[DFT (PBE)] beta-GaN (remark: doubtful: it includes the strain energy of another functional's geometry): formation energy = -0.57 eV per atom [expt.: GaN (P63mc): formation enthalpy -160 kJ/mol]
[DFT (PBEsol)] Cd₆TeSSe₄ (#8): formation energy = -0.53 eV per atom
[DFT (PBEsol)] rock-salt YBi (#225) (remark: doubtful: it includes the strain energy of another functional's geometry): formation energy = -0.97 eV per atom [expt.: formation enthalpy -44 kcal/mol (NaCl type)]
[PET-OMat-S (machine-learned potential)] θ-Al₂Cu (#140): formation energy = -0.14 eV per atom [expt.: formation enthalpy -40.2 kJ/mol (θ)]